DFT results

Compound  Symmetry  Method  Elastic constant (C11) [GPa]  Elastic constant (C12) [GPa]  Elastic constant (C13) [GPa]  Elastic constant (C22) [GPa]  Elastic constant (C23) [GPa]  Elastic constant (C33) [GPa]
La3Co7B2  No. 12  r2SCAN meta-GGA  140  71.2  59.4  200  85.4  197